Computed values

At the revPBE level, Sn4As3P (Pm-3m) shows a DOS within ~0.4 eV of E_F of 0.349 states/eV per atom.
According to DFT (r2SCAN), Ag4BiLi8Sb3 (No. 215) has a formation energy of -0.48 eV per atom.